DFT results

Formula	Symmetry	Functional	Wavelength of the reflectance dip [nm]	Reflectance at the dip [%]
LaPd₂AlSn	P4/nmm, #129	DFT-r2SCAN	420	32
Hf₄AuC₂As	P6̄m2, #187	DFT-r2SCAN	460	35